## Mo$_4$Te$_7$S in Cm, monoclinic
rev-vdW-DF2 results
mean electron mass: 0.61 electron masses

## HfPtSe$_4$ in P2/m, monoclinic
rSCAN results
remark: doubtful: the gap is so narrow that the bands may be inverted
mean electron mass: 0.45 electron masses

## Hf2ZrSnS8 in I-42m
mBJ results
mean electron mass: 0.66 electron masses

## Ba$_2$ZrTiO$_6$ in P4/mmm, tetragonal, uniaxially strained by +3% along [110]
GGA-PBEsol results
remark: doubtful
mean electron mass: 0.68 electron masses

## KLi$_2$AuO$_2$ in I4mm, tetragonal
GGA-PBEsol results
mean electron mass: 1.16 electron masses

## WMoSe$_4$, isolated sheet
rSCAN results
mean electron mass: 0.43 electron masses

## MgHgIn$_4$S$_8$ in F$\bar{4}$3m, cubic, +1.5% biaxial strain parallel to (110)
r²SCAN results
mean electron mass: 0.12 electron masses

## RuO4 in C2/c, -0.75% biaxial strain in the (100) plane
rev-vdW-DF2 results
mean electron mass: 2.42 electron masses